LaOH (#166) was studied in DFT-PBEsol, where its calculated width of the largest electronic gap close to E$_F$ equals 2.861 eV and its calculated occupied-unoccupied gap equals 2.861 eV. ordered ZnSe$_{0.5}$Te$_{0.375}$S$_{0.125}$ (#160) was studied in SevenNet-0+D3(BJ) (machine-learned potential), where its θ$_D$ from the mean sound velocity equals 198.8 K. ordered Mg$_{0.5}$Hg$_{0.25}$Zn$_{0.25}$S (#156) was studied in SG4, where its m$_e$* equals 0.17 m_e. The (1 0 0) face of ScNi$_2$B$_2$C (#139) (film 6.7 angstroms in thickness) was studied in hybrid DFT (HSE06), where its vacuum work function equals 4.29 eV. Within DFT (r2SCAN), an In dopant on a Ge site (In$_{Ge}$) (site 1 of 3) in La$_2$Cu$_3$MnGe$_4$ (#21) (1/12 substitution) is found to have a substitution energy of 0.36 eV. Within vdW-DF, a Sb dopant on a Pd site (Sb$_{Pd}$) in TiPd$_2$ (#139) (1/18 substitution) is found to have an average DOS within approximately ±0.4 eV of the Fermi level of 0.569 states/eV per atom. A neutral S vacancy in Cs2Lu2Bi2S (I4/mmm) (35-atom cell) was studied in DFT-PBEsol, where its average DOS within approximately ±0.4 eV of the Fermi level equals 0.330 states/eV per atom. The (1 0 0) face of Fe$_3$PtNi$_2$ (#51) (film 7.3 angstroms in thickness) was studied in DFT-PBEsol, where its net spin moment equals 1.67 μB/atom. Within DFT (r2SCAN), a thin film exposing the (010) face of Ir$_2$MnTe$_6$ (film thickness ~8 Å, plane indexed on the ordered lattice, Nb replacing the outermost Ir atoms) is found to have a net spin moment of 0.47 μB/atom. Al2B5N5As2 (R3m) was studied in mBEEF, where its average DOS within approximately ±0.4 eV of the Fermi level equals 0.088 states/eV per atom. Within MACE-MPA-0 (machine-learned potential), a C dopant on an O site (C$_{O}$) in La$_5$Sn$_3$O (#193) (1/4 substitution) is found to have a substitution energy of 5.33 eV. Within DFT (r2SCAN), a neutral vacant As site (Va$_{As}$) (next to 4 In) in ordered In$_{0.75}$Ga$_{0.25}$P$_{0.25}$As$_{0.75}$ (#1) (simulation box of 32 atoms) is found to have a calculated width of the largest electronic gap close to E$_F$ of 0.755 eV and a calculated occupied-unoccupied gap of 0.000 eV.